Calculated properties

Q: What does ωB97M-V//ωB97X-D3(BJ) give for the gas-phase dissociation CaMe2⁺ → CaMe + CH3⁺ (remark: not checked against measurements)?
A: The 0 K dissociation energy is 4.89 eV.

Q: What does r2SCAN ΔSCF on r2SCAN+rVV10 geometries give for a Hf atom (in Cl3H2HfO2Y; bonded to O and 3 Cl) of the adsorbed product of the step Y-O-H* + HfCl4 → Y-O-HfCl3* + HCl (earlier: YCp3 binds at O-H and loses Cp as CpH, then H2O replaces the grafted group's Cp with OH, releasing CpH (twice)) on (101) face of alpha-cristobalite SiO₂ carrying 4.9 hydroxyls per square nanometre as single silanols (coverage 0.61 per nm²) (remark: not checked against measurements; one OH had gained or lost an atom beforehand, which the equation doesn't show; the product may have lower forms; less sure for a transition metal in a compound)?
A: The Hf 4f7/2 binding energy shift relative to Hf bonded to 4 Cl in gas-phase HfCl₄ is -1.40 eV, the initial-state contribution to the hafnium 4f7/2 chemical shift from hafnium with 4 bonded chlorine neighbours in HfCl₄ vapour is -0.90 eV and the final-state relaxation contribution to the Hf 4f7/2 chemical shift from hafnium bonded to 4 chlorine atoms in the free HfCl₄ molecule is -0.50 eV.

Q: What does r2SCAN+rVV10//PBE0-D3(BJ) give for the gas-phase reaction cyclo[C(CH3)(SiI3)CHCHCHCH] → cyclo[C(CH2)CHCHCHCH] + SiHI3 (remark: the same calculation in ωB97M-V missed its lab check on main-group barriers)?
A: The activation enthalpy of an individual reaction step at 298 K is 294.8 kJ mol⁻¹.

Task: estimate the CCSD(T)//ωB97X-D3(BJ) result for the gas-phase ligand-exchange reaction MoO₂F₂ + Al(CH₃)₂Cl → MoO₂ClF + Al(CH₃)₂F (remark: not checked against measurements).
Answer: ΔrH(298 K) -32.2 kJ mol⁻¹

Q: What does scalar-relativistic CCSD(T) give for an isolated K⁰–Hg⁰ atom pair (lowest electronic state found, relative to the separate atoms) (remark: not checked against measurements; less sure, as one determinant describes the pair poorly)?
A: The energy relative to the separated atoms at R = 0.5 Å is 2105.1 eV.

Q: What does r2SCAN meta-GGA give for a Pᵢ center in wurtzite InN (P6₃mc, no. 186) (remark: the guest may have taken a host atom's site)?
A: The nearest-neighbour distance dNN of P (neighbour: N), charge +5 is 1.68 Å.

Q: What does RPBE ΔSCF on r2SCAN+rVV10 geometries give for an N atom (bonded to 2 C and Ti, and to Si of the surface; one of 3 alike) of intact adsorbed Ti(NMe2)4 on bare CoSi2(111), ending in a Si-Co-Si trilayer (coverage 0.91 per nm²) (remark: its lab check passed, but had no case like this)?
A: The Fermi-referenced N 1s XPS binding energy calibrated to a single measured peak is 398.91 eV.

Task: estimate the scalar-relativistic r2SCAN result for an isolated pair of neutral Li and F atoms (lowest electronic state found).
Answer: HOMO eigenvalue at an interatomic distance of 0.25 Å -3.76 eV, HOMO eigenvalue at an interatomic distance of 0.3 Å -3.86 eV, HOMO eigenvalue at an interatomic distance of 0.35 Å -3.97 eV, HOMO eigenvalue at an interatomic distance of 0.4 Å -4.05 eV, HOMO eigenvalue at an interatomic distance of 0.45 Å -4.10 eV and HOMO eigenvalue at an interatomic distance of 0.5 Å -4.12 eV

Task: estimate the scalar-relativistic CCSD(T) result for an isolated Nb⁰–Ta⁰ atom pair (lowest electronic state found, relative to the separate atoms) (remark: not checked against measurements).
Answer: energy relative to the separated atoms at R = 0.4 Å 6892.2 eV, energy relative to the separated atoms at R = 0.45 Å 4833.4 eV, energy relative to the separated atoms at R = 0.5 Å 3402.8 eV, energy relative to the separated atoms at R = 0.6 Å 1780.7 eV, energy relative to the separated atoms at R = 0.7 Å 1009.4 eV and energy relative to the separated atoms at R = 0.8 Å 594.6 eV

Q: What does scalar-relativistic r2SCAN give for the isolated neutral Re–Re diatomic system (lowest electronic state found, spin-unrestricted)?
A: The excess of α over β electrons at an interatomic distance of 0.45 Å is 2, the excess of α over β electrons at an interatomic distance of 0.5 Å is 0.00, the excess of α over β electrons at an interatomic distance of 0.6 Å is 2, the excess of α over β electrons at an interatomic distance of 0.7 Å is 4, the excess of α over β electrons at an interatomic distance of 0.8 Å is 4 and the excess of α over β electrons at an interatomic distance of 1.2 Å is 2.

Q: What does r2SCAN+rVV10 + harmonic transition-state theory on rescaled r2SCAN geometries and vibrations give for diffusion of interstitial F in Al (Fm3̄m, no. 225) (under 1 bar of F2, as if the solution stayed dilute and no compound formed) (remark: not checked against measurements; beyond the dilute limit, so only a formal value)?
A: The common logarithm of the permeability coefficient in atoms per metre per second at 100 °C is 40.2, the common logarithm of the permeability coefficient in atoms per metre per second at 400 °C is 30.6 and the common logarithm of the permeability coefficient in atoms per metre per second at 800 °C is 26.1.

Q: What does DFT (PBEsol) give for the fcc Ir(111) / 15.6 O atoms per nm² / fcc Ir(111) junction (listed from the bottom up, close-packed rows parallel, the two leads twinned) (remark: the same calculation in r2SCAN missed its lab check; an idealized interface; the parted faces rebuild; a lower structure may exist)?
A: The separation energy per unit area at the weakest plane is 2.05 J m⁻².

Q: What does transition-state theory on r2SCAN+rVV10 give for MoOCl4 adsorbed on a full inhibitor layer of ethanol (bound by EtOH → C2H5O* + ½ H2; 6.7 per nm²), less one molecule per cell, on pristine W(110) (1.48 nm² cell) (remark: not checked against measurements; the inhibitors move aside, over an unknown barrier; the reference layer relaxed to a lower form; with estimated vibrations)?
A: The activation energy for molecular desorption from the Arrhenius equation at 400 °C is 4.62 eV, the log10 of the pre-exponential for desorption of the adsorbed molecule without reaction, in s⁻¹, at 400 °C is 18.0, the log10 of the first-order rate constant for molecular desorption in s⁻¹ at 250 °C is -26.6, the log10 of the first-order rate constant for molecular desorption in s⁻¹ at 400 °C is -16.6 and the log10 of the first-order rate constant for molecular desorption in s⁻¹ at 550 °C is -10.3.

Q: What does r2SCAN+rVV10 give for the etch step (*Ge)2(*GeH)SiH + H2O(g) → (*Ge)(*GeH)SiH(OH) + *GeH (H2O breaking the Si-Ge back bond) on hydrogen-passivated Si₀.₅Ge₀.₅(100)-2×1 surface with a single H bonded to every dimer atom (at the Si that starts bonded to H at 1.49, Ge at 2.38, Ge at 2.39 and Ge at 2.45 Å, whose 2.39 Å bond breaks, 1.22 nm² cell) (remark: its k-points omit Γ, so the gap may be too wide; one random arrangement of the alloy)?
A: The vacuum-referenced highest occupied eigenvalue of the slab prior to the step is -5.06 eV and the energy of the lowest unoccupied state of the initial slab, referenced to vacuum is -3.38 eV.

Q: What does transition-state theory on rev-vdW-DF2//r2SCAN+rVV10 give for the reaction HfCl4 → HfCl3* + Cl* at a full inhibitor layer of 1,3-dimethylimidazol-2-ylidene (bound by IMe → C5H7N2* + ½ H2; 3.4 per nm²), less one molecule per cell, on bare Cu(111) (1.48 nm² cell, gas at 10 Pa) (remark: not checked against measurements; the inhibitors move aside, over an unknown barrier; with estimated vibrations)?
A: The Arrhenius activation energy at 250 °C, relative to the adsorbed state is 0.45 eV, the log10 of the rate constant from the adsorbed state in s⁻¹ at 250 °C is 8.8, the log10 kr (reverse reaction, kr in s⁻¹) at 250 °C is 8.5 and the log10 of the site-normalised forward rate (s⁻¹) at 250 °C, reverse step neglected is 2.6.

Q: What does r2SCAN with HSE06 band edges give for a Znᵢ center in baddeleyite (ZrO₂) (remark: a lower state may be missing; the host's gap may be too narrow)?
A: The E(2+/0) - E_VBM is 4.09 eV and the E_CBM - E(2+/0) is 1.12 eV.